At the r2SCAN level, monoclinic Ti₄NbN (C2/c) shows a CIELAB lightness of 78, a color coordinate a* of -1, a b* coordinate in CIELAB colour space of 3 and a CIE 1976 a,b chroma of 3.
According to r2SCAN shifted to the HSE06 gap, tetragonal Li₆TeS₂ (I4/mmm) has a direct-transition absorption onset at α = 1 × 10⁴ cm⁻¹ of 4.29 eV, a theoretical energy difference ΔE (absorption onset minus band gap) of 1.15 eV, a direct-transition absorption onset at α = 10 × 10⁴ cm⁻¹ of 5.14 eV, a direct absorption coefficient at 589 nm of 0.00 per μm and a η_max of an ideal 0.5 μm thick solar cell (direct transitions only) of 0.4 %.